Computed values

The reaction N-[C4H8O]* + Hf(NMe2)4 → N-Hf(NMe2)3* + [C4H8O]NMe2* (Hf(NMe2)4 = tetrakis(dimethylamido)hafnium) at a full inhibitor layer of butanal (bound by butanal → C4H8O*; 0.9 per nm²) on amorphous Si$_3$N$_4$ film surface with NH$_2$ and NH site densities of 4.3 and 4.3 nm⁻², respectively (1.16 nm² cell) was studied in r²SCAN+rVV10 (remark: one patch of a glass that a learned potential made; the slab has a lower form), where its reacting C-N distance at the transition state (shorter of two) equals 2.72 Å, its reacting C-N distance at the transition state (longer of two) equals 3.15 Å, its reacting Hf-N distance at the transition state (shorter of two) equals 2.12 Å and its reacting Hf-N distance at the transition state (longer of two) equals 2.24 Å. rutile-phase TiO$_2$ containing 1 Mg in place of Ti and 1 vacant O site per 8 formula units (lowest arrangement found, (110) film clamped to the lattice of RuO2, space group P1) was studied in r²SCAN+rVV10 (remark: not checked against measurements; for one orientation of the dopants), where its mean bond length of Mg equals 1.981 Å, its shortest bond of Mg equals 1.927 Å, its effective coordination number of Mg equals 4.8, its largest displacement of Mg from its ideal site equals 0.19 Å, its mean bond length of Ti equals 1.930 Å and its shortest bond of Ti equals 1.763 Å. Within transition-state theory on optB88-vdW//r²SCAN+rVV10, Mo(CO)6 adsorbed on a full inhibitor layer of CF3COOH (bound by CF3COOH → C2OF3* + O* + ½ H2; 3.9 per nm²) on bare Mo(110) surface (1.54 nm² cell) (remark: not checked against measurements; with estimated vibrations) is found to have a Arrhenius activation energy of molecular desorption (250 °C) of 0.64 eV, a log10 of the rate constant of molecular desorption in s⁻¹ (150 °C) of 8.8, a log10 of the rate constant of molecular desorption in s⁻¹ (250 °C) of 10.2 and a log10 of the rate constant of molecular desorption in s⁻¹ (350 °C) of 11.2. monoclinic (P21/c) Hf0.5Zr0.5O2 with Y on 6.25% of the cation sites and Ta on 6.25% of the cation sites (stress-free, one quasi-random Hf14Zr14Y2Ta2O64 cell) was studied in r²SCAN, where its mean static permittivity (at fixed strain) equals 19.4, its lowest principal static permittivity (at fixed strain) equals 15.9, its middle principal static permittivity (at fixed strain) equals 20.3 and its highest principal static permittivity (at fixed strain) equals 22.0. SrHfO$_3$ in the perovskite structure with 1 H_i and 1 Hf-site Al per 8 f.u. (lowest arrangement found, stress-free, space group P1, pseudocubic axes a ≤ b ≤ c) was studied in r²SCAN+rVV10 (remark: this method missed its lab check), where its soft-mode frequency along a equals 264 cm-1, its soft-mode frequency along b equals 70 cm-1, its soft-mode frequency along c equals 70 cm-1, its soft-mode share of the ionic permittivity along a equals 0.10, its soft-mode share of the ionic permittivity along b equals 0.10 and its soft-mode share of the ionic permittivity along c equals 0.08. Within r²SCAN ΔSCF on r²SCAN+rVV10 geometries, an F atom (bonded to B; one of 3 alike) of intact adsorbed BF3 on Si(100)-(2×1) with one OH and one H coadsorbed on each dimer in a non-alternating arrangement along the row (coverage 0.85 per nm²) (remark: not checked against measurements) is found to have a core-level F 1s binding-energy shift (relative to F bonded to B in gaseous BF3) of -4.34 eV, an initial-state part of the F 1s shift (relative to F bonded to B in gaseous BF3) of -2.02 eV and a final-state (screening) part of the F 1s shift (relative to F bonded to B in gaseous BF3) of -2.32 eV. thermal ALD of RuSi using [RuCl2(CO)3]2 followed by Si3H8 on Ru/Si-terminated CsCl-type RuSi(110) (doses: 10 Pa for 2 s then 100 Pa for 10 s, with 5 s purges) was studied in a mean-field microkinetic model on RPBE//rev-vdW-DF2 (worse than guessing on published processes) (remark: this model missed its lab check; growth from the precursor alone may be false; the model has no sink for the precursor's carbon, so any that stays limits growth; some by-products' volatility is assumed; self-limited growth, off the film's composition; the amount may depend on the film's assumed reach), where its net Ru growth per cycle (200 °C) equals 13 atoms/nm², its net Si growth per cycle (200 °C) equals 19 atoms/nm², its net Ru growth per cycle (300 °C) equals 14 atoms/nm² and its net Si growth per cycle (300 °C) equals 22 atoms/nm². Within optB88-vdW//rev-vdW-DF2, the reaction 2 MoOCl4(g) + 7/2 SiH3N(CH3)2(g) → MoSi2(s) + MoO2Cl2(g) + 3/2 SiCl4(g) + 7/2 CH3NCH2(g) + 7 H2(g) (remark: this method missed its lab check, putting depositions too far uphill) is found to have an electronic reaction energy of 0.35 eV, a reaction free energy with each gas at 1 bar (200 °C) of -4.70 eV, a reaction free energy with each gas at 1 bar (300 °C) of -5.58 eV and a reaction free energy with each gas at 1 bar (400 °C) of -6.47 eV. t-ZrO$_2$:La (P42/nmc) with 12.5% La on the cation sublattice and 3.12% charge-compensating V_O on the O sublattice (clamped to the polar phase's (001) plane at -2% biaxial strain, in its own lowest orientation, one quasi-random Zr28La4O62 cell) was studied in r²SCAN+rVV10 (remark: not checked against measurements; the tetragonal cell is distorted, and is tetragonal only on average), where its shortest edge of the pseudocubic cell equals 5.037 Å, its middle edge of the pseudocubic cell equals 5.169 Å and its longest edge of the pseudocubic cell equals 5.262 Å. Within r²SCAN, an In atom (bonded to 6 O; 2.78 Å from the defect) at interstitial H (charge -1; as a hydroxyl; nearest metals Ga at 2.7 Å, In at 2.8 Å, In at 2.8 Å, Zn at 2.9 Å and In at 2.9 Å) in amorphous InGaZnO4 (remark: not checked against measurements; a learned potential made the glass; it may ionize in a larger cell; metals trap two of the electrons, and in HSE06 such forms are almost never as stable as charge +1; without the cell's charged background, about 0.2 eV higher per unit of positive charge; with the core hole its sign may differ) is found to have an initial-state In 1s binding-energy shift (relative to its element's mean in the defect-free film) of 0.42 eV and an initial-state In 1s binding-energy shift (relative to the same atom without the defect) of 0.01 eV. Within ωB97X-D3(BJ), gaseous Zn(NHMe)⁻ (singlet, anion of: (methylamido)zinc) is found to have a Zn-N distance of 1.998 Å. gaseous GeH3(NiPr2) (name: (diisopropylamino)germane) was studied in ωB97M-V without VV10//ωB97X-D3(BJ) (remark: not checked against measurements), where its mean static electronic polarizability equals 17.0 Å³. Ga adatom on freestanding h-BN monolayer with one B vacancy and 3 O substituents on its rim was studied in rev-vdW-DF2 on r²SCAN+rVV10 geometries (remark: not checked against measurements), where its barrier to pass through the sheet from where it lands equals 3.31 eV. A C atom (in C3H5O2; bonded to 2 O and C) of reacted EtCOOH (split into C3H5O2 (on Ti) and H (on Ti)) on clean TiN(100) surface (coverage 0.86 per nm²) was studied in r²SCAN on r²SCAN+rVV10 geometries (remark: other products may be lower), where its Bader charge of C (ground state) equals 1.64 e, its Bader charge of C (with the core hole, counting its charge) equals 0.39 e and its adsorbate's gain of Bader electrons with the core hole (which overstates the charge transfer) equals 0.92. the polar Pca2₁ phase of Hf$_{0.5}$Zr$_{0.5}$O$_2$ with 6.25 cat.% La and compensating vacancies on 1.56% of O sites ((001) film at +3% biaxial strain, one quasi-random Hf15Zr15La2O63 cell, single domain, axis 1 the long one and 3 along the polarization as counted from fluorite) was studied in DFT-LDA (remark: not checked against measurements), where its piezoelectric constant e33 equals -2.44 C/m², its piezoelectric constant e31 equals -3.12 C/m², its piezoelectric constant e32 equals -2.16 C/m², its piezoelectric constant e15 equals -0.67 C/m² and its piezoelectric constant e24 equals 0.37 C/m². Within PBEsol + harmonic transition-state theory on rescaled r²SCAN geometries and vibrations, F hopping between interstitial positions in IrO$_2$ (P4$_2$/mnm, no. 136) (in the slowest direction, within the (001) plane) (remark: not checked against measurements; most of the impurity would be trapped at vacancies, so a measured diffusivity would be lower) is found to have a log10 of the diffusivity in m²/s (100 °C) of -35.6, a log10 of the diffusivity in m²/s (400 °C) of -22.5, a log10 of the diffusivity in m²/s (800 °C) of -16.4, an activation energy of diffusion (Arrhenius slope at 400 °C) of 2.19 eV and a log10 of the diffusion prefactor D0 in m²/s (400 °C) of -6.1.